Relaxed structures from a DFT study of the etch step (*O)2SiF2 + CF3(g) → (*O)SiF2• + *OCF3 (CF3• breaking the Si-O back bond, from the O side) on amorphous SiO2 with 4.1 F per nm²

They can include metastable forms, forms that only their symmetry keeps from distorting, and reference structures, such as a clean host or a free molecule. Many lattices were held, and may come from another functional. Learned potentials proposed many of the starting structures, and made any amorphous part.

A slab (1 C, 9 F, 6 H, 54 O and 29 Si atoms, net moment 1 μB), relaxed in r2SCAN+rVV10 with the first 34 atoms held:
99
Lattice="12.0481 0 0 -0.1842 12.0409 0 0 0 25" pbc="T T F"
H 6.495 8.504 6
H 1.397 2.37 6.221
H 5.891 4.253 6.189
H 11.44 11.547 6.235
O 0.269 11.591 6.618
O 0.771 2.226 6.933
O 8.161 3.645 7.092
H 10.633 4.226 7.212
Si 6.606 3.958 7.436
Si 6.571 8.685 7.449
Si 0.771 0.764 7.654
O 7.192 10.182 7.744
H 2.94 4.14 7.884
Si 9.444 3.98 8.027
O 5.941 2.668 8.148
O 7.549 7.546 8.092
O 5.076 8.57 8.086
O 2.237 0.405 8.21
O 6.488 5.182 8.481
O 9.145 0.083 8.704
O 11.695 0.874 8.784
O 9.067 5.368 8.81
O 3.884 10.753 8.875
O 9.703 2.679 8.951
Si 7.654 6.183 8.968
Si 7.948 10.878 9.001
Si 3.326 0.06 9.347
Si 10.2 1.178 9.301
Si 4.285 9.267 9.312
O 8.806 9.659 9.647
O 2.968 8.441 9.835
O 6.863 11.426 10.101
O 5.329 9.28 10.562
O 2.308 11.819 10.685
Si 3.012 4.295 9.329
O 3.004 5.891 9.467
O 4.471 1.163 9.659
Si 5.36 2.516 9.661
O 4.383 3.749 9.99
O 1.805 3.583 10.146
O 7.306 6.457 10.519
Si 2.848 7.023 10.577
O 6.539 2.622 10.782
O 10.347 1.098 10.903
Si 9.183 9.48 11.222
O 1.404 6.797 11.286
O 10.664 10.019 11.495
O 11.738 3.281 11.555
O 4.129 7.033 11.586
Si 1.308 3.311 11.668
O 9.009 7.962 11.736
Si 7.102 11.494 11.71
O 9.047 3.184 11.758
Si 10.46 2.367 11.915
Si 4.971 8.396 11.921
Si 7.613 2.443 11.978
Si 7.665 7.083 11.956
Si 2.001 0.286 12.136
O 7.96 0.868 12.056
O 8.144 10.346 12.101
O 1.963 1.919 12.217
O 0.315 11.813 12.349
O 6.407 7.952 12.522
O 1.719 4.576 12.631
Si 1.182 6.114 12.747
O 5.846 11.359 12.729
Si 11.408 10.608 12.802
O 3.996 9.257 12.876
O 7.988 5.923 13.025
O 11.712 6.095 13.348
O 0.225 9.354 13.345
O 2.742 11.61 13.26
O 10.723 1.835 13.407
O 7.093 2.812 13.472
O 1.925 7.182 13.734
O 10.352 11.258 13.864
Si 3.355 10.276 13.964
Si 1.132 8.477 14.364
Si 5.896 11.384 14.374
Si 10.262 0.709 14.46
Si 8.534 5.673 14.509
F 9.177 4.232 14.578
O 8.737 1.056 14.848
Si 7.372 1.923 14.815
O 6.183 0.84 14.935
Si 11.301 6.481 14.888
O 9.703 6.706 14.929
O 2.268 9.494 14.886
F 7.125 10.525 14.851
O 4.544 10.742 14.942
O 0.061 7.8 15.391
F 7.358 5.774 15.533
F 11.138 0.844 15.757
F 11.684 5.284 15.832
F 7.296 2.877 16.053
F 9.779 9.717 16.37
F 8.237 8.415 17.196
C 9.507 8.771 17.254
F 9.845 9.145 18.474

A slab (1 C, 9 F, 6 H, 54 O and 29 Si atoms, net moment 1 μB), relaxed in r2SCAN+rVV10 with the first 34 atoms held:
99
Lattice="12.0481 0 0 -0.1842 12.0409 0 0 0 25" pbc="T T F"
H 6.495 8.504 6
H 1.397 2.37 6.221
H 5.891 4.253 6.189
H 11.44 11.547 6.235
O 0.269 11.591 6.618
O 0.771 2.226 6.933
O 8.161 3.645 7.092
H 10.633 4.226 7.212
Si 6.606 3.958 7.436
Si 6.571 8.685 7.449
Si 0.771 0.764 7.654
O 7.192 10.182 7.744
H 2.94 4.14 7.884
Si 9.444 3.98 8.027
O 5.941 2.668 8.148
O 7.549 7.546 8.092
O 5.076 8.57 8.086
O 2.237 0.405 8.21
O 6.488 5.182 8.481
O 9.145 0.083 8.704
O 11.695 0.874 8.784
O 9.067 5.368 8.81
O 3.884 10.753 8.875
O 9.703 2.679 8.951
Si 7.654 6.183 8.968
Si 7.948 10.878 9.001
Si 3.326 0.06 9.347
Si 10.2 1.178 9.301
Si 4.285 9.267 9.312
O 8.806 9.659 9.647
O 2.968 8.441 9.835
O 6.863 11.426 10.101
O 5.329 9.28 10.562
O 2.308 11.819 10.685
Si 3.005 4.312 9.337
O 2.994 5.906 9.484
O 4.465 1.167 9.656
Si 5.35 2.519 9.655
O 4.377 3.754 9.985
O 1.801 3.636 10.185
O 7.285 6.459 10.509
Si 2.827 7.036 10.597
O 6.531 2.614 10.768
O 10.352 1.085 10.899
Si 9.185 9.463 11.226
O 1.375 6.821 11.304
O 11.696 3.306 11.517
O 10.677 9.966 11.53
O 4.107 7.048 11.607
O 9.037 3.178 11.731
Si 1.259 3.352 11.687
O 8.997 7.943 11.735
Si 7.116 11.499 11.706
Si 10.448 2.363 11.899
Si 4.977 8.398 11.924
O 7.982 0.871 12.041
Si 7.606 2.439 11.958
Si 7.657 7.055 11.954
Si 2.003 0.307 12.133
O 8.148 10.339 12.097
O 1.914 1.945 12.215
O 0.341 11.776 12.362
O 6.404 7.924 12.529
O 1.572 4.623 12.689
O 5.862 11.401 12.729
Si 1.129 6.196 12.792
Si 11.419 10.586 12.828
O 4.032 9.299 12.871
O 7.981 5.84 12.971
O 2.789 11.671 13.249
O 10.756 1.828 13.379
O 7.067 2.816 13.44
O 11.663 6.324 13.45
O 0.227 9.353 13.436
O 1.978 7.231 13.723
O 10.345 11.268 13.848
Si 3.415 10.341 13.948
Si 8.782 5.466 14.321
Si 10.271 0.72 14.441
F 9.257 3.951 14.373
Si 1.232 8.522 14.413
Si 5.937 11.439 14.372
O 8.751 1.092 14.822
Si 7.39 1.965 14.8
F 7.186 10.6 14.822
Si 11.199 6.829 14.947
O 2.348 9.567 14.889
O 4.596 10.786 14.942
O 6.202 0.887 14.951
O 9.832 7.799 14.961
O 0.293 7.835 15.539
F 7.832 5.69 15.558
F 11.146 0.852 15.739
F 7.327 2.94 16.02
F 11.118 5.625 15.963
C 9.402 8.44 16.092
F 8.078 8.464 16.106
F 9.857 9.692 16.135
F 9.827 7.81 17.199

A slab (1 C, 9 F, 6 H, 54 O and 29 Si atoms, net moment 1 μB), relaxed in r2SCAN+rVV10 with the first 34 atoms held:
99
Lattice="12.0481 0 0 -0.1842 12.0409 0 0 0 25" pbc="T T F"
H 6.495 8.504 6
H 1.397 2.37 6.221
H 5.891 4.253 6.189
H 11.44 11.547 6.235
O 0.269 11.591 6.618
O 0.771 2.226 6.933
O 8.161 3.645 7.092
H 10.633 4.226 7.212
Si 6.606 3.958 7.436
Si 6.571 8.685 7.449
Si 0.771 0.764 7.654
O 7.192 10.182 7.744
H 2.94 4.14 7.884
Si 9.444 3.98 8.027
O 5.941 2.668 8.148
O 7.549 7.546 8.092
O 5.076 8.57 8.086
O 2.237 0.405 8.21
O 6.488 5.182 8.481
O 9.145 0.083 8.704
O 11.695 0.874 8.784
O 9.067 5.368 8.81
O 3.884 10.753 8.875
O 9.703 2.679 8.951
Si 7.654 6.183 8.968
Si 7.948 10.878 9.001
Si 3.326 0.06 9.347
Si 10.2 1.178 9.301
Si 4.285 9.267 9.312
O 8.806 9.659 9.647
O 2.968 8.441 9.835
O 6.863 11.426 10.101
O 5.329 9.28 10.562
O 2.308 11.819 10.685
Si 3.013 4.295 9.329
O 3.007 5.891 9.465
O 4.471 1.163 9.659
Si 5.36 2.516 9.662
O 4.383 3.749 9.99
O 1.804 3.585 10.146
O 7.31 6.454 10.521
Si 2.847 7.023 10.576
O 6.54 2.621 10.782
O 10.347 1.097 10.903
Si 9.178 9.483 11.225
O 1.402 6.794 11.282
O 10.656 10.027 11.504
O 11.738 3.28 11.555
O 4.127 7.033 11.586
Si 1.308 3.312 11.668
O 9.008 7.965 11.738
Si 7.099 11.499 11.708
O 9.049 3.185 11.758
Si 10.46 2.366 11.915
Si 4.971 8.396 11.92
Si 7.615 2.445 11.978
Si 7.666 7.082 11.958
Si 1.999 0.287 12.135
O 7.962 0.87 12.058
O 8.136 10.346 12.102
O 1.964 1.92 12.215
O 0.312 11.818 12.35
O 6.406 7.95 12.522
O 1.718 4.576 12.631
Si 1.18 6.114 12.744
O 5.833 11.377 12.717
Si 11.407 10.611 12.808
O 3.999 9.259 12.876
O 7.993 5.928 13.034
O 11.711 6.097 13.347
O 0.23 9.357 13.342
O 2.738 11.609 13.259
O 10.722 1.83 13.405
O 7.095 2.816 13.472
O 1.927 7.183 13.727
O 10.359 11.255 13.884
Si 3.355 10.278 13.962
Si 1.136 8.477 14.359
Si 5.887 11.397 14.362
Si 10.263 0.712 14.468
Si 8.535 5.682 14.521
F 9.172 4.239 14.594
Si 7.373 1.928 14.817
F 7.12 10.53 14.814
O 6.183 0.847 14.933
O 8.739 1.063 14.852
Si 11.305 6.483 14.89
O 9.708 6.711 14.94
O 2.271 9.493 14.885
O 4.542 10.751 14.939
O 0.066 7.803 15.386
F 7.358 5.792 15.542
F 11.144 0.862 15.76
F 11.693 5.284 15.83
F 7.293 2.882 16.054
C 9.237 9.356 16.638
F 8.082 8.739 16.801
F 9.123 10.66 16.835
F 10.164 8.84 17.426

A slab (1 C, 9 F, 6 H, 54 O and 29 Si atoms, net moment 1 μB), relaxed in r2SCAN+rVV10 with the first 34 atoms held:
99
Lattice="12.0481 0 0 -0.1842 12.0409 0 0 0 25" pbc="T T F"
H 6.495 8.504 6
H 1.397 2.37 6.221
H 5.891 4.253 6.189
H 11.44 11.547 6.235
O 0.269 11.591 6.618
O 0.771 2.226 6.933
O 8.161 3.645 7.092
H 10.633 4.226 7.212
Si 6.606 3.958 7.436
Si 6.571 8.685 7.449
Si 0.771 0.764 7.654
O 7.192 10.182 7.744
H 2.94 4.14 7.884
Si 9.444 3.98 8.027
O 5.941 2.668 8.148
O 7.549 7.546 8.092
O 5.076 8.57 8.086
O 2.237 0.405 8.21
O 6.488 5.182 8.481
O 9.145 0.083 8.704
O 11.695 0.874 8.784
O 9.067 5.368 8.81
O 3.884 10.753 8.875
O 9.703 2.679 8.951
Si 7.654 6.183 8.968
Si 7.948 10.878 9.001
Si 3.326 0.06 9.347
Si 10.2 1.178 9.301
Si 4.285 9.267 9.312
O 8.806 9.659 9.647
O 2.968 8.441 9.835
O 6.863 11.426 10.101
O 5.329 9.28 10.562
O 2.308 11.819 10.685
Si 3.01 4.295 9.326
O 3.005 5.891 9.469
O 4.474 1.161 9.66
Si 5.36 2.515 9.662
O 4.38 3.746 9.981
O 1.799 3.585 10.139
O 7.314 6.448 10.525
Si 2.843 7.025 10.575
O 6.534 2.622 10.789
O 10.341 1.093 10.903
Si 9.181 9.478 11.223
O 1.396 6.799 11.28
O 11.728 3.277 11.543
O 10.663 10.017 11.498
O 4.118 7.041 11.59
Si 1.297 3.308 11.657
O 9.006 7.961 11.74
Si 7.102 11.496 11.71
O 9.043 3.185 11.755
Si 10.452 2.365 11.912
Si 4.969 8.401 11.922
Si 7.61 2.445 11.985
Si 7.663 7.079 11.964
Si 2.002 0.289 12.135
O 7.957 0.87 12.061
O 8.145 10.348 12.101
O 1.961 1.923 12.211
O 0.315 11.816 12.346
O 6.403 7.952 12.52
O 1.697 4.575 12.621
F 4.972 4.536 12.719
Si 1.174 6.118 12.74
O 5.846 11.36 12.73
Si 11.413 10.607 12.801
O 3.996 9.267 12.873
O 7.982 5.937 13.057
O 11.708 6.108 13.345
O 0.241 9.356 13.334
O 2.742 11.618 13.263
O 10.721 1.832 13.402
O 7.112 2.811 13.487
O 1.931 7.179 13.727
C 4.36 4.89 13.839
O 10.363 11.253 13.873
Si 3.359 10.285 13.963
F 4.963 5.916 14.409
Si 1.144 8.479 14.357
Si 5.901 11.383 14.374
Si 10.273 0.708 14.461
Si 8.556 5.682 14.53
F 9.205 4.242 14.577
F 4.266 3.865 14.667
Si 7.385 1.918 14.828
F 7.128 10.517 14.845
O 6.196 0.836 14.941
O 8.751 1.052 14.863
Si 11.314 6.494 14.891
O 9.721 6.721 14.941
O 2.277 9.496 14.884
O 4.547 10.746 14.943
O 0.076 7.812 15.389
F 7.416 5.767 15.594
F 11.16 0.85 15.75
F 11.713 5.294 15.826
F 7.306 2.873 16.065

A slab (1 C, 9 F, 6 H, 54 O and 29 Si atoms, net moment 1 μB), relaxed in r2SCAN+rVV10 with the first 34 atoms held:
99
Lattice="12.0481 0 0 -0.1842 12.0409 0 0 0 25" pbc="T T F"
H 6.495 8.504 6
H 1.397 2.37 6.221
H 5.891 4.253 6.189
H 11.44 11.547 6.235
O 0.269 11.591 6.618
O 0.771 2.226 6.933
O 8.161 3.645 7.092
H 10.633 4.226 7.212
Si 6.606 3.958 7.436
Si 6.571 8.685 7.449
Si 0.771 0.764 7.654
O 7.192 10.182 7.744
H 2.94 4.14 7.884
Si 9.444 3.98 8.027
O 5.941 2.668 8.148
O 7.549 7.546 8.092
O 5.076 8.57 8.086
O 2.237 0.405 8.21
O 6.488 5.182 8.481
O 9.145 0.083 8.704
O 11.695 0.874 8.784
O 9.067 5.368 8.81
O 3.884 10.753 8.875
O 9.703 2.679 8.951
Si 7.654 6.183 8.968
Si 7.948 10.878 9.001
Si 3.326 0.06 9.347
Si 10.2 1.178 9.301
Si 4.285 9.267 9.312
O 8.806 9.659 9.647
O 2.968 8.441 9.835
O 6.863 11.426 10.101
O 5.329 9.28 10.562
O 2.308 11.819 10.685
Si 3.012 4.295 9.329
O 3.006 5.891 9.466
O 4.471 1.163 9.659
Si 5.36 2.516 9.662
O 4.383 3.749 9.99
O 1.804 3.586 10.146
O 7.31 6.455 10.52
Si 2.847 7.023 10.576
O 6.539 2.622 10.783
O 10.346 1.097 10.903
Si 9.178 9.483 11.224
O 1.402 6.795 11.283
O 10.657 10.027 11.501
O 11.738 3.279 11.556
O 4.127 7.033 11.586
Si 1.308 3.312 11.668
O 9.008 7.965 11.739
Si 7.099 11.499 11.709
O 9.049 3.185 11.758
Si 10.46 2.365 11.916
Si 4.971 8.396 11.921
Si 7.615 2.445 11.979
Si 7.666 7.082 11.958
Si 1.999 0.288 12.135
O 7.961 0.87 12.058
O 8.136 10.346 12.102
O 1.966 1.921 12.216
O 0.311 11.821 12.347
O 6.406 7.95 12.522
O 1.716 4.577 12.631
Si 1.178 6.115 12.745
O 5.833 11.375 12.718
Si 11.409 10.612 12.804
O 3.998 9.259 12.876
O 7.992 5.927 13.032
O 11.708 6.099 13.347
O 0.234 9.359 13.335
O 2.738 11.61 13.259
O 10.721 1.829 13.406
O 7.097 2.816 13.473
O 1.925 7.183 13.73
O 10.359 11.253 13.881
Si 3.355 10.278 13.962
Si 1.135 8.479 14.358
Si 5.888 11.397 14.362
Si 10.263 0.709 14.467
Si 8.534 5.678 14.519
F 9.174 4.237 14.591
Si 7.374 1.927 14.818
F 7.122 10.533 14.816
O 6.182 0.848 14.933
O 8.739 1.06 14.852
Si 11.303 6.487 14.889
O 9.705 6.709 14.94
O 2.271 9.494 14.885
O 4.543 10.75 14.938
O 0.059 7.811 15.382
F 7.356 5.784 15.539
F 11.144 0.855 15.759
F 11.696 5.292 15.831
F 7.295 2.88 16.056
C 9.22 9.283 16.652
F 8.035 8.718 16.783
F 9.156 10.592 16.846
F 10.101 8.727 17.465

A slab (1 C, 9 F, 6 H, 54 O and 29 Si atoms, net moment 1 μB), relaxed in r2SCAN+rVV10 with the first 34 atoms held:
99
Lattice="12.0481 0 0 -0.1842 12.0409 0 0 0 25" pbc="T T F"
H 6.495 8.504 6
H 1.397 2.37 6.221
H 5.891 4.253 6.189
H 11.44 11.547 6.235
O 0.269 11.591 6.618
O 0.771 2.226 6.933
O 8.161 3.645 7.092
H 10.633 4.226 7.212
Si 6.606 3.958 7.436
Si 6.571 8.685 7.449
Si 0.771 0.764 7.654
O 7.192 10.182 7.744
H 2.94 4.14 7.884
Si 9.444 3.98 8.027
O 5.941 2.668 8.148
O 7.549 7.546 8.092
O 5.076 8.57 8.086
O 2.237 0.405 8.21
O 6.488 5.182 8.481
O 9.145 0.083 8.704
O 11.695 0.874 8.784
O 9.067 5.368 8.81
O 3.884 10.753 8.875
O 9.703 2.679 8.951
Si 7.654 6.183 8.968
Si 7.948 10.878 9.001
Si 3.326 0.06 9.347
Si 10.2 1.178 9.301
Si 4.285 9.267 9.312
O 8.806 9.659 9.647
O 2.968 8.441 9.835
O 6.863 11.426 10.101
O 5.329 9.28 10.562
O 2.308 11.819 10.685
Si 3.012 4.296 9.33
O 3.004 5.891 9.468
O 4.471 1.164 9.659
Si 5.36 2.516 9.662
O 4.383 3.749 9.989
O 1.803 3.586 10.147
O 7.306 6.458 10.519
Si 2.847 7.024 10.578
O 6.538 2.621 10.783
O 10.346 1.098 10.903
Si 9.179 9.48 11.224
O 1.403 6.799 11.289
O 10.659 10.023 11.497
O 11.736 3.281 11.555
O 4.127 7.034 11.587
Si 1.307 3.314 11.669
O 9.006 7.963 11.739
Si 7.1 11.497 11.709
O 9.047 3.185 11.759
Si 10.459 2.367 11.916
Si 4.968 8.398 11.921
Si 7.613 2.443 11.98
Si 7.661 7.084 11.957
Si 1.999 0.289 12.134
O 7.961 0.869 12.057
O 8.139 10.345 12.101
O 1.964 1.922 12.216
O 0.311 11.82 12.344
O 6.403 7.955 12.523
O 1.715 4.579 12.633
Si 1.178 6.117 12.75
O 5.838 11.368 12.722
Si 11.409 10.612 12.8
O 3.992 9.261 12.875
O 7.976 5.925 13.031
O 11.708 6.1 13.349
O 0.235 9.36 13.333
O 2.737 11.612 13.261
O 10.721 1.833 13.407
O 7.095 2.811 13.475
O 1.922 7.184 13.739
O 10.357 11.255 13.871
Si 3.352 10.279 13.963
Si 1.13 8.482 14.362
Si 5.89 11.389 14.366
Si 10.264 0.708 14.463
Si 8.525 5.688 14.516
F 9.161 4.246 14.6
Si 7.374 1.923 14.819
F 7.124 10.523 14.825
O 6.186 0.84 14.937
O 8.74 1.057 14.853
Si 11.292 6.496 14.886
O 9.696 6.724 14.916
O 2.267 9.497 14.887
O 4.542 10.745 14.939
O 0.049 7.818 15.385
F 7.354 5.808 15.544
F 11.146 0.85 15.756
F 11.671 5.302 15.836
F 7.294 2.878 16.056
F 9.345 10.055 16.679
C 8.57 9 16.874
F 7.431 9.341 17.446
F 9.2 8.079 17.585

A slab (1 C, 9 F, 6 H, 54 O and 29 Si atoms, net moment 1 μB), relaxed in r2SCAN+rVV10 with the first 34 atoms held:
99
Lattice="12.0481 0 0 -0.1842 12.0409 0 0 0 25" pbc="T T F"
H 6.495 8.504 6
H 1.397 2.37 6.221
H 5.891 4.253 6.189
H 11.44 11.547 6.235
O 0.269 11.591 6.618
O 0.771 2.226 6.933
O 8.161 3.645 7.092
H 10.633 4.226 7.212
Si 6.606 3.958 7.436
Si 6.571 8.685 7.449
Si 0.771 0.764 7.654
O 7.192 10.182 7.744
H 2.94 4.14 7.884
Si 9.444 3.98 8.027
O 5.941 2.668 8.148
O 7.549 7.546 8.092
O 5.076 8.57 8.086
O 2.237 0.405 8.21
O 6.488 5.182 8.481
O 9.145 0.083 8.704
O 11.695 0.874 8.784
O 9.067 5.368 8.81
O 3.884 10.753 8.875
O 9.703 2.679 8.951
Si 7.654 6.183 8.968
Si 7.948 10.878 9.001
Si 3.326 0.06 9.347
Si 10.2 1.178 9.301
Si 4.285 9.267 9.312
O 8.806 9.659 9.647
O 2.968 8.441 9.835
O 6.863 11.426 10.101
O 5.329 9.28 10.562
O 2.308 11.819 10.685
Si 3.012 4.296 9.329
O 3.005 5.891 9.467
O 4.471 1.164 9.659
Si 5.359 2.516 9.661
O 4.383 3.749 9.99
O 1.804 3.586 10.147
O 7.307 6.457 10.519
Si 2.848 7.023 10.577
O 6.539 2.622 10.781
O 10.347 1.098 10.903
Si 9.183 9.481 11.222
O 1.404 6.797 11.285
O 10.663 10.021 11.494
O 11.738 3.28 11.554
O 4.129 7.033 11.586
Si 1.308 3.312 11.668
O 9.009 7.963 11.737
Si 7.102 11.496 11.709
O 9.048 3.185 11.756
Si 10.459 2.367 11.915
Si 4.971 8.397 11.921
Si 7.614 2.445 11.978
Si 7.665 7.083 11.956
Si 2.002 0.287 12.135
O 7.959 0.869 12.058
O 8.144 10.347 12.1
O 1.965 1.921 12.216
O 0.315 11.817 12.348
O 6.406 7.952 12.522
O 1.717 4.577 12.632
Si 1.181 6.115 12.746
O 5.843 11.362 12.726
Si 11.408 10.611 12.8
O 3.996 9.258 12.876
O 7.988 5.924 13.028
O 11.71 6.097 13.347
O 0.227 9.357 13.341
O 2.742 11.611 13.26
O 10.72 1.835 13.407
O 7.095 2.816 13.472
O 1.924 7.184 13.733
O 10.351 11.259 13.862
Si 3.356 10.278 13.963
Si 1.132 8.48 14.361
Si 5.894 11.389 14.37
Si 10.26 0.709 14.46
Si 8.532 5.679 14.513
F 9.174 4.238 14.589
O 8.736 1.058 14.85
Si 7.371 1.925 14.815
F 7.126 10.532 14.843
O 6.18 0.845 14.931
Si 11.3 6.486 14.887
O 9.703 6.711 14.928
O 2.268 9.496 14.885
O 4.545 10.744 14.941
O 0.058 7.808 15.388
F 7.356 5.783 15.536
F 11.139 0.843 15.755
F 11.684 5.291 15.833
F 7.293 2.878 16.053
F 9.815 9.93 16.515
F 8.159 8.567 16.914
C 9.417 8.86 17.185
F 9.604 9.014 18.483

A slab (1 C, 9 F, 6 H, 54 O and 29 Si atoms, net moment 1 μB), relaxed in r2SCAN+rVV10 with the first 34 atoms held:
99
Lattice="12.0481 0 0 -0.1842 12.0409 0 0 0 25" pbc="T T F"
H 6.495 8.504 6
H 1.397 2.37 6.221
H 5.891 4.253 6.189
H 11.44 11.547 6.236
O 0.269 11.59 6.618
O 0.771 2.226 6.933
O 8.161 3.645 7.092
H 10.634 4.226 7.212
Si 6.606 3.958 7.436
Si 6.571 8.685 7.449
Si 0.771 0.764 7.654
O 7.192 10.182 7.744
H 2.94 4.14 7.884
Si 9.444 3.98 8.027
O 5.941 2.668 8.148
O 7.549 7.546 8.092
O 5.076 8.57 8.086
O 2.237 0.405 8.21
O 6.488 5.182 8.481
O 9.145 0.083 8.704
O 11.695 0.874 8.784
O 9.067 5.368 8.81
O 3.884 10.753 8.875
O 9.703 2.679 8.951
Si 7.654 6.183 8.968
Si 7.948 10.878 9
Si 3.326 0.06 9.346
Si 10.2 1.178 9.301
Si 4.285 9.267 9.312
O 8.806 9.659 9.647
O 2.968 8.441 9.835
O 6.863 11.426 10.101
O 5.329 9.28 10.562
O 2.308 11.819 10.685
Si 3.011 4.3 9.333
O 2.989 5.895 9.476
O 4.468 1.167 9.659
Si 5.36 2.518 9.666
O 4.385 3.756 9.986
O 1.81 3.596 10.165
O 7.274 6.481 10.501
Si 2.826 7.028 10.585
O 6.523 2.614 10.808
O 10.349 1.091 10.903
Si 9.19 9.456 11.223
O 1.37 6.801 11.285
O 11.713 3.292 11.527
O 10.684 9.952 11.53
O 4.108 7.039 11.594
O 9.039 3.185 11.738
Si 1.279 3.324 11.674
O 8.985 7.941 11.737
Si 7.118 11.487 11.705
Si 10.448 2.371 11.903
Si 7.627 7.08 11.949
Si 4.954 8.404 11.916
Si 7.616 2.437 11.991
Si 2.005 0.286 12.14
O 7.965 0.862 12.065
O 8.169 10.347 12.094
O 1.917 1.92 12.22
O 0.349 11.743 12.378
O 6.387 7.975 12.529
O 1.637 4.594 12.655
O 5.86 11.336 12.716
Si 1.146 6.149 12.764
O 3.975 9.283 12.847
Si 11.409 10.566 12.841
O 7.874 5.881 12.99
O 2.787 11.658 13.264
O 10.713 1.854 13.4
O 11.689 6.194 13.438
O 7.161 2.803 13.506
O 0.173 9.315 13.476
O 1.967 7.211 13.694
O 10.34 11.272 13.848
Si 3.39 10.312 13.95
Si 1.211 8.479 14.41
Si 5.936 11.366 14.356
Si 10.282 0.718 14.457
Si 7.564 5.635 14.571
F 6.127 4.98 14.73
Si 7.393 1.903 14.85
F 7.18 10.524 14.821
O 6.205 0.819 14.912
O 8.772 1.06 14.898
O 2.317 9.537 14.886
O 4.593 10.72 14.934
F 8.712 4.62 15.013
Si 11.323 6.617 14.972
O 9.829 7.325 15.024
O 0.312 7.73 15.541
F 11.201 0.848 15.725
F 11.336 5.35 15.885
F 10.031 9.362 15.914
F 7.26 2.791 16.129
C 9.49 8.149 16.055
F 8.172 8.292 16.102
F 9.902 7.648 17.231

A slab (1 C, 9 F, 6 H, 54 O and 29 Si atoms, net moment 1 μB), relaxed in r2SCAN+rVV10 with the first 34 atoms held:
99
Lattice="12.0481 0 0 -0.1842 12.0409 0 0 0 25" pbc="T T F"
H 6.495 8.504 6
H 1.397 2.37 6.221
H 5.891 4.253 6.189
H 11.44 11.547 6.235
O 0.269 11.591 6.618
O 0.771 2.226 6.933
O 8.161 3.645 7.092
H 10.633 4.226 7.212
Si 6.606 3.958 7.436
Si 6.571 8.685 7.449
Si 0.771 0.764 7.654
O 7.192 10.182 7.744
H 2.94 4.14 7.884
Si 9.444 3.98 8.027
O 5.941 2.668 8.148
O 7.549 7.546 8.092
O 5.076 8.57 8.086
O 2.237 0.405 8.21
O 6.488 5.182 8.481
O 9.145 0.083 8.704
O 11.695 0.874 8.784
O 9.067 5.368 8.81
O 3.884 10.753 8.875
O 9.703 2.679 8.951
Si 7.654 6.183 8.968
Si 7.948 10.878 9.001
Si 3.326 0.06 9.347
Si 10.2 1.178 9.301
Si 4.285 9.267 9.312
O 8.806 9.659 9.647
O 2.968 8.441 9.835
O 6.863 11.426 10.101
O 5.329 9.28 10.562
O 2.308 11.819 10.685
Si 3.036 4.306 9.345
O 3.07 5.899 9.51
O 4.455 1.158 9.648
Si 5.349 2.491 9.623
O 4.396 3.725 10.011
O 1.813 3.637 10.173
O 7.317 6.432 10.527
O 6.651 2.479 10.56
Si 2.853 7.04 10.603
O 10.319 1.089 10.905
Si 9.147 9.459 11.249
O 1.398 6.805 11.29
O 11.727 3.271 11.538
O 10.655 9.921 11.567
O 9.073 3.237 11.726
Si 1.289 3.344 11.681
O 4.093 7.102 11.654
Si 7.136 11.601 11.704
O 8.943 7.947 11.794
Si 10.445 2.367 11.905
Si 7.588 2.553 11.876
Si 7.643 6.994 12.004
Si 4.998 8.431 11.953
Si 1.98 0.309 12.117
O 8.153 10.419 12.094
O 7.966 0.981 12.16
O 1.94 1.942 12.212
O 0.296 11.81 12.295
O 6.402 7.898 12.55
O 1.644 4.608 12.673
O 5.846 11.527 12.689
Si 1.181 6.173 12.775
Si 11.444 10.581 12.812
O 7.893 5.755 13.041
O 4.151 9.369 12.957
O 2.719 11.656 13.248
O 10.677 1.851 13.406
O 11.717 6.245 13.406
O 0.338 9.398 13.396
O 2.007 7.227 13.716
O 10.418 11.253 13.89
F 5.735 4.684 14.002
Si 3.462 10.417 13.985
Si 7.28 4.863 14.244
Si 5.963 11.692 14.316
Si 1.291 8.54 14.397
Si 10.45 0.704 14.509
O 7.946 3.388 14.473
O 9.792 7.434 14.731
O 6.446 1.178 14.761
F 7.159 10.808 14.83
Si 11.274 6.76 14.886
O 2.434 9.556 14.912
O 4.592 11.107 14.92
O 9.028 1.024 15.2
Si 7.745 1.989 15.3
F 7.861 8.268 15.308
O 0.274 7.856 15.477
F 11.569 0.862 15.605
F 7.467 5.623 15.603
C 9.129 8.132 15.68
F 9.652 9.355 15.842
F 11.175 5.532 15.855
F 7.501 2.37 16.802
F 9.171 7.519 16.871
